Simulation summary

formula, space group, method, volume per atom [Å^3/atom]
Pb2HfNbO6, "P4/mmm, no. 123", PBE, 13.9